DFT results

Within DFT-HSE06, Al₃Sc₆In₂GaN₁₂ (P1̄) (remark: doubtful: it includes the strain energy of another functional's geometry) is found to have an energy of mixing from AlSc2InN4 and AlSc2GaN4 in the P2/m structure of 6.524 meV/atom.